DFT results

CaCu5-type SrCu5 (P6/mmm) / DFT-r2SCAN / hyperbolic bandwidth 0.00 eV / chroma 6 / CIELAB lightness 82 / redness (a*) 0.00 / yellowness (b*) 6 / smallest principal plasma frequency ħω_p 4.81 eV